First-principles data

## GaAl3N3As(11-20) slab (No. 156), 6.5 Å slab
HSE03+SOC results
calculated E_g: 1.40 eV

## AlGaN2(11-20) slab (No. 156), 4.7 Å slab
HSE06@PBE results
calculated E_g: 2.79 eV

## NdOs4P12 skutterudite
PBEsol results
a-axis lattice constant: 8.048 angstrom
expt.: a = 8.079 Å (skutterudite)

## Zr3NbPd2 (P4/mmm)
PBEsol results
min. optical phonon freq. at Γ (imag. as negative): 69.93 cm^-1

## LuCuAl (P-62m)
HSE06 results
remark: doubtful
DOS within ~0.2 eV of E_F: 0.343 states/eV per atom

## MgRh4In3 (No. 139), neutral In on the Mg site (In_Mg), 32 atoms per supercell
PBEsol results
DOS within ~0.4 eV of E_F: 0.319 states/eV per atom

## LaFeSi2(001) slab (No. 63), 8.0 Å slab
PBEsol results
workfunction: 3.71 eV

## Li2UBr6 (No. 12)
PBEsol results
formation energy: -1.49 eV per atom

## HfMnO4 (No. 13)
r2SCAN results
remark: not the ground state
calculated largest spacing between adjacent energy levels near the Fermi level: 1.337 eV
calculated HOMO-LUMO energy gap ΔE_HL: 1.337 eV

## Y3Pd2Mg (P4/mmm)
SevenNet-l3i5 (machine-learned potential) results
elastic tensor component C44: 14.10 GPa
ν_VRH: 0.380
v_L (polycrystal): 3.732 km/s
polycrystalline shear wave velocity: 1.645 km/s
elastic-constant Debye temperature T_D: 192.8 K

## Zr3Ge2 (No. 127), substitutional Hf impurity at the Zr site (Hf_Zr) (6-fold site), 8.33% Hf doping
r2SCAN+SOC results
DOS within ~0.4 eV of E_F: 0.682 states/eV per atom

## Sr4Cu4Bi3Sb (No. 44)
PBEsol results
B_0: 49 GPa

## FeP4 (C2221)
HSE06 results
remark: doubtful: it includes the strain energy of another functional's geometry
formation energy: -0.26 eV per atom

## CaTlSCl (No. 160)
TASK results
electron effective mass m*: 1.16 m_0

## CsRbTlSb(010) slab (No. 44), 9.3 Å slab
r2SCAN results
valence band maximum below the vacuum level: 2.23 eV

## BaScAu (No. 129), substitutional Lu impurity at the Sc site (Lu_Sc), 1 out of 8
HSE12s results
DOS within ~0.4 eV of E_F: 1.144 states/eV per atom

## LaH2Cl (R-3m), sheet, 2 layers
HISS results
valence band maximum below the vacuum level: 7.02 eV

## LaZnNiGe2 (I-4m2)
PET-OMat-S (machine-learned potential) results
elastic tensor component C44: 32.08 GPa
ν_VRH: 0.309
v_L (polycrystal): 4.443 km/s
polycrystalline shear wave velocity: 2.337 km/s
elastic-constant Debye temperature T_D: 294.4 K

## Ti4Co7Ge6 (No. 229), substitutional Bi impurity at the Ge site (Bi_Ge), 1 out of 12
r2SCAN+rVV10+SOC results
remark: doubtful: it includes the strain energy of another functional's geometry
substitution energy E_sub: 2.70 eV

## Cu3AgCd2Ge2Te8 (No. 5)
r2SCAN results
excess enthalpy over a mechanical mixture of I-42m Cu2CdGeTe4 and I-42m Ag2CdGeTe4: 2.757 meV/atom

## La3Al4 (No. 71)
r2SCAN+SOC results
DOS within ~0.4 eV of E_F: 0.860 states/eV per atom

## MnAu3Al2 (No. 12), substitutional Re impurity at the Mn site (Re_Mn), 1 out of 6
PBEsol+DMFT results
remark: not the ground state
largest screened d-shell local moment in the paramagnetic phase: 3.760 μB
maximum instantaneous local moment of a d shell: 3.865 μB

## BaLaS2F (No. 129)
r2SCAN results
electron effective mass m*: 0.51 m_0

## Nb2WMo4 (No. 42)
PET-OMAD-S (machine-learned potential) results
min. optical phonon freq. at Γ (imag. as negative): 53.54 cm^-1

## Rb2H2Te(010) slab (No. 15), 11.8 Å slab
PET-OMAD-S (machine-learned potential) results
surface energy: 0.14 J/m^2

## Ta5Fe (P4/mmm), (110) surface, 9.0 Å film
HISS results
net spin moment: 0.07 μB/atom

## CuTi2O5 (No. 15), neutral O vacancy defect (Vac_O) (3-fold site), 32-atom supercell, elemental reference states
PBEsol results
remark: doubtful
energy of formation: 2.87 eV

## Hf2N (No. 58)
r2SCAN results
volume per atom: 15.3 A^3/atom

## SrPdMnGe2 (I-4m2), (100) surface, 6.4 Å film
r2SCAN results
net spin moment: 0.73 μB/atom

## BaSr2In3, thin film exposing the (101) face, t_film ≈ 8 Å, surface ∥ parent {310}_cubic
TASK results
remark: doubtful
workfunction: 2.46 eV

## Rh6NiAl5 (No. 65)
PBEsol results
DOS within ~0.4 eV of E_F: 0.541 states/eV per atom
spin polarisation in the vicinity of the Fermi level: -25.74 %
shear modulus (VRH average): 103.1 GPa
Young's modulus (Voigt–Reuss–Hill average): 266.9 GPa
maximum site-projected spin moment: 0.531 μB
ν_VRH: 0.295

## cubic BaF2 (Fm-3m), Cs substituting for Ba, 1 in 8
r2SCAN results
a-axis lattice constant: 6.258 angstrom
average distance from the dopant site to its 8 nearest neighbors: 2.891 angstrom
ΔV_atom/V_atom: 3.088 %